Calculated properties

Formula & Case & Method & Remark & Result \\
\hline
a-SiC:H (42 at.% H, Si$_{40}$C$_{44}$H$_{60}$) & one CO2 molecule, diffusion bottleneck in a single cell, its center 1.45 Å from the closest atom of the guest-free glass, closest contact d(O–H) = 2.07 Å & rev-vdW-DF2 on r2SCAN+rVV10 geometries & not checked against measurements; the glass is a bond-switching model; for the intact gas, which may also react with the glass; the barrier is only a lower bound for its path & overall permeation barrier along the optimal minimum-energy path (MEP) through the glass, referenced to the isolated gas species 1.90 eV; activation energy for diffusion, from the most stable site to the top of the easiest path through the glass 2.30 eV \\
densified amorphous SiO$_{2}$ network & one Kr atom & r2SCAN on r2SCAN+rVV10 geometries & not checked against measurements; the glass is a bond-switching model & median percolation barrier for permeation through 5 glass cells, each measured from the free gas 3.42 eV; median diffusion activation energy E$_{D}$ (5 cells, maximum along the most favourable pathway through the glass, measured from the most stable site) 2.86 eV \\
amorphous phase of HfO$_{2}$ & one H2 molecule, in the ring of 5 Hf and 5 O forming one cell's limiting constriction, whose centre lies 0.88 Å from the nearest atom of the undistorted network, shortest contact 1.74 Å for H···O & rev-vdW-DF2 on r2SCAN+rVV10 geometries & not checked against measurements; a learned potential made the glass; bonds of the glass change; for the intact gas, which may also react with the glass & overall permeation barrier along the optimal minimum-energy path (MEP) through the glass, referenced to the isolated gas species 1.41 eV; activation energy for diffusion, from the most stable site to the top of the easiest path through the glass 1.09 eV \\
amorphous phase of Al$_{3}$O$_{3}$N & one Ar atom, at the migration bottleneck of one glass model, inside a ring with 5 Al, 1 N and 4 O members, centred 1.76 Å from the nearest atom before gas insertion, tightest contact 2.42 Å from guest Ar to host O & r2SCAN on r2SCAN+rVV10 geometries & not checked against measurements; a learned potential made the glass; bonds of the glass change & overall permeation barrier along the optimal minimum-energy path (MEP) through the glass, referenced to the isolated gas species 5.29 eV; activation energy for diffusion, from the most stable site to the top of the easiest path through the glass 3.45 eV \\
amorphous phase of Nb$_{2}$O$_{5}$ & one He atom, in the ring of 7 Nb and 7 O forming one cell's limiting constriction, whose centre lies 1.98 Å from the nearest atom of the undistorted network, shortest contact 2.12 Å for He···O & rev-vdW-DF2 on r2SCAN+rVV10 geometries & not checked against measurements; a learned potential made the glass & overall permeation barrier along the optimal minimum-energy path (MEP) through the glass, referenced to the isolated gas species 0.79 eV; activation energy for diffusion, from the most stable site to the top of the easiest path through the glass 0.82 eV \\
non-crystalline SiOₓ of composition x = 1.5 (Si$_{44}$O$_{66}$ cell) & one H2O molecule, in the ring of 7 Si and 6 O forming one cell's limiting constriction, whose centre lies 1.92 Å from the nearest atom of the undistorted network, shortest contact 1.60 Å for H···O & rev-vdW-DF2 on r2SCAN+rVV10 geometries & not checked against measurements; the glass is a bond-switching model & overall permeation barrier along the optimal minimum-energy path (MEP) through the glass, referenced to the isolated gas species 0.28 eV; activation energy for diffusion, from the most stable site to the top of the easiest path through the glass 0.82 eV \\
fluorosilicate glass (SiOF) with 7% F (modelled as Si36F8O68) & one NO molecule, at one cell's bottleneck, in a ring of 8 Si and 8 O atoms, centred 2.41 Å from the nearest atom of the undisturbed glass, closest contact N to O 2.66 Å & rev-vdW-DF2 on r2SCAN+rVV10 geometries & not checked against measurements; the glass is a bond-switching model; the search can miss sites where the gas takes an electron or reacts & overall permeation barrier along the optimal minimum-energy path (MEP) through the glass, referenced to the isolated gas species 0.26 eV; activation energy for diffusion, from the most stable site to the top of the easiest path through the glass 0.54 eV \\
hydrogenated amorphous silicon carbon nitride (SiCN:H) with 21 at.% H (model composition Si$_{46}$N$_{32}$C$_{26}$H$_{28}$) & one He atom & r2SCAN+rVV10 & not checked against measurements; the glass is a bond-switching model & median percolation barrier for permeation through 5 glass cells, each measured from the free gas 0.63 eV; activation energy for permeation with ZPE correction (peak of the most favourable route through the glass, measured from the free gas, median across 5 cells) 0.69 eV; median diffusion activation energy E$_{D}$ (5 cells, maximum along the most favourable pathway through the glass, measured from the most stable site) 0.65 eV; activation energy for diffusion with ZPE correction (peak of the most favourable route through the glass, measured from the lowest-energy site, median across 5 cells) 0.68 eV \\
porous organosilicate glass (SiCOH) with a CH3:Si ratio of 2:3 (Si$_{27}$C$_{18}$O$_{45}$H$_{54}$ model) & one CO2 molecule & rev-vdW-DF2 on r2SCAN+rVV10 geometries & not checked against measurements; the glass is a bond-switching model; in some cells the gas only turns or shifts at the saddle, or the top is approximate, as no saddle converged, or a lower path may be missing, or one of the path's saddles is unconfirmed, so the barrier may be too low & median percolation barrier for permeation through 5 glass cells, each measured from the free gas -0.16 eV; median diffusion activation energy E$_{D}$ (5 cells, maximum along the most favourable pathway through the glass, measured from the most stable site) 0.20 eV \\
hydrogenated amorphous silicon carbon nitride (SiCN:H) with 39 at.% H (model composition Si$_{36}$N$_{22}$C$_{28}$H$_{54}$) & one NH3 molecule, at the diffusion bottleneck of one model cell, within a ring of 13 silicon, 10 carbon and 3 nitrogen atoms, centred 1.84 Å from the nearest atom of the undistorted glass, with a closest contact of 2.01 Å between H and H & r2SCAN on r2SCAN+rVV10 geometries & not checked against measurements; the glass is a bond-switching model & overall permeation barrier along the optimal minimum-energy path (MEP) through the glass, referenced to the isolated gas species 0.58 eV; activation energy for diffusion, from the most stable site to the top of the easiest path through the glass 0.88 eV \\
amorphous TiO2 & one Ne atom, at one cell's bottleneck, in a ring of 5 Ti and 5 O atoms, centred 1.79 Å from the nearest atom of the undisturbed glass, closest contact Ne to O 2.18 Å & r2SCAN on r2SCAN+rVV10 geometries & not checked against measurements; a learned potential made the glass & overall permeation barrier along the optimal minimum-energy path (MEP) through the glass, referenced to the isolated gas species 2.07 eV; activation energy for diffusion, from the most stable site to the top of the easiest path through the glass 1.71 eV \\
amorphous phase of HfSiO$_{4}$ & one Ne atom, at the migration bottleneck of one glass model, inside a ring with 4 Hf, 2 Si and 6 O members, centred 1.99 Å from the nearest atom before gas insertion, tightest contact 2.41 Å from guest Ne to host O & rev-vdW-DF2 on r2SCAN+rVV10 geometries & not checked against measurements; a learned potential made the glass & overall permeation barrier along the optimal minimum-energy path (MEP) through the glass, referenced to the isolated gas species 0.59 eV; activation energy for diffusion, from the most stable site to the top of the easiest path through the glass 0.71 eV \\